According to PBE, Ga2InN3 (Cm, no. 8) has a smallest interatomic separation of 1.941 Å.
According to PBE, GaScO3 (C2/m, no. 12) has a smallest interatomic separation of 1.858 Å.
According to PBE, TiTaSi4 (P21/m) has a smallest interatomic separation of 2.427 Å.
At the PBEsol level, Ni2Ir3 (C2/m, no. 12) shows a smallest interatomic separation of 2.526 Å.
At the PBE level, BiNbO4 (P2/c) shows a smallest interatomic separation of 1.889 Å.
According to PBE, IrPtSi2 (P21/m) has a smallest interatomic separation of 2.407 Å.
At the PBEsol level, the (010) surface plane of Cr2Nb2CN (P2_1/m, no. 11) (6.1 Å thin film) (remark: doubtful: a missing or small moment may come from starting with too little spin, or none) shows a smallest interatomic separation of 1.884 Å.
At the PBE level, ScGaAl2N4 (Cm) shows a smallest interatomic separation of 1.889 Å.